We ran HSE06 hybrid DFT on Cd₃ZnS₄ (space group P4̄3m, No. 215) and found that its calculated smallest direct band-gap energy E_g,dir is 2.33 eV. We ran r2SCAN meta-GGA on the (211) surface plane of aragonite calcium carbonate (space group Pnma, No. 62) and found that its surface energy σ is 0.6 J m⁻². Experimentally, CaCO3 (R-3c) has a surface energy of 0.23 J/m² (single crystal, 298 K). When the (101) surface of V8Sn (space group I4/mmm) is calculated with r2SCAN+rVV10, the WF is 3.8 eV. We ran r2SCAN meta-GGA on Tl₇Pb₅ (space group Pmm2, No. 25) and found that its atomic volume is 31 Å³/atom. We ran r2SCAN+rVV10 on KBaCu2Te4 (space group I4mm) and found that its formation energy is -0.8 eV per atom. We ran r2SCAN meta-GGA on the (110) surface plane of MgPt₈ (space group I4/mmm, No. 139) and found that its surface energy σ is 2.0 J m⁻². We ran a calculation of effective masses (r2SCAN on HSE06's structure, without spin-orbit coupling) on defect chalcopyrite zinc thiogallate and found that its splitting between the top two valence bands at the VBM is 0.01 eV. When the (210) surface plane of B3 calcium telluride is calculated with r2SCAN meta-GGA (remark: perhaps lowered by a distortion), the surface energy σ is 0.5 J m⁻². When GeSi3 (space group P-4m2) is calculated with Boltzmann equation in r2SCAN, the wave-like tunneling fraction of the lattice thermal conductivity at room temperature from the Boltzmann transport equation with r2SCAN is 0.04 %, the anisotropy factor κ_lat(max)/κ_lat(min) at room temperature from the BTE with the r2SCAN meta-GGA is 1.31, the lowest principal lattice thermal conductivity at room temperature from the phonon Boltzmann equation with r2SCAN force constants is 70.31 W m-1 K-1, the r2SCAN BTE mode-averaged phonon linewidth normalized by frequency at room temperature is 0.34 % and the avg. lattice thermal conductivity (LTC) at room temperature with the r2SCAN meta-GGA is 85.0 W m-1 K-1. When Si0.75Ge0.25 (alloy, amorphous) is measured, the thermal conductivity is 0.76 W/(m K) (298 K, sputtered film, out-of-plane). When TaPd (space group P4/nmm, No. 129) is calculated with r2SCAN, from the optical spectrum, the Drude plasma energy ħω_p is 4.94 eV. We ran r2SCAN meta-GGA on Sr₂Mg₁₆In (space group R3m, No. 160) and found that its crystal density is 2.33 g/cm3, its formation energy with respect to competing phases is 12 meV/atom, its E_coh is 1.84 eV per atom and its N(E_F) is 0.42 per eV per atom. We ran r2SCAN+U on Li3Co2GaO6 (space group P-3m1) and found that its formation energy is -1.9 eV per atom. We ran r2SCAN meta-GGA on the (100) surface plane of YMoC₂ (space group Pnma, No. 62) and found that its WF is 4.1 eV. When Ag₂CdSiSe₂S₂ (space group Pc, No. 7) is calculated with r2SCAN meta-GGA, the shear modulus is 15 GPa and the elastic modulus (E) is 41 GPa. When Li₂Si (space group R3̄m, No. 166) is calculated with r2SCAN meta-GGA, the bulk elastic modulus is 34 GPa. When tetragonal germanium dioxide is calculated with ensemble Monte Carlo (on r2SCAN's valleys corrected by HSE06), the (v_peak − v_d(2E_peak))/v_peak for electrons is 30 %, the maximum electron drift velocity is 2.83 10⁷ cm/s, the electric field to reach 90% of the maximum electron drift velocity is 350 kV/cm, the electron drift mobility in the field direction from Monte Carlo simulation is 480 cm²/Vs, the field strength at which the electron drift velocity v_d peaks is 510 kV/cm and the ensemble-averaged electron energy at a field strength of 300 kV/cm is 0.145 eV.